Calculated properties

| crystal | symmetry | method | permittivity at 633 nm (ε1) | permittivity at 633 nm (ε2) |
|---|---|---|---|---|
| Ca₂Ni₂Al₃ | C2/m, monoclinic | r²SCAN | -2.7 | 14 |